Computed values

Ir3 Mg1 Sb4 Sr2 in P-4m2 was studied in r2SCAN, where its unit cell dimension a equals 4.597 Å and its lattice parameter c equals 10.94 Å.

Br_S in S1 Sb2 Se2 in R3m (1 out of 7) was studied in r²SCAN+D3(BJ), where its ΔE_sub equals -0.09 eV.

Hf_Ta (site 1 of 3) in C2 N3 Nb2 Ta3 in P3m1 (1 out of 12) was studied in r2SCAN, where its electronic density of states near the Fermi level (within about 0.4 eV) equals 0.448 states/eV per atom.

Within DD-r²SCANH, Cd_Si (site 2 of 2) in 4H-SiC (1 out of 16) (remark: doubtful) is found to have a net spin magnetization integrated over the cell of 0.500 μB and a maximum atom-resolved spin moment of 0.093 μB.

Within r2SCAN, As4 Ga5 In1 P2 in Pm is found to have an E_f of -0.44 eV atom⁻¹.

In_Sn in Ag1 Bi1 Sn2 in P2_1/m (1 out of 12) was studied in HSE06, where its electronic density of states near the Fermi level (within about 0.4 eV) equals 0.407 states/eV per atom.

Co4 In3 Pb1 Sn4 in Amm2 was studied in r2SCAN, where its cell volume per atom equals 18.5 Å^3/atom.

Within PBEsol+D3(BJ), neutral P_As in Al5 As1 P4 in Cm (50-atom supercell, referenced to the pure elements) (remark: doubtful: it includes the strain energy of another functional's geometry) is found to have a ΔE_f of -0.27 eV.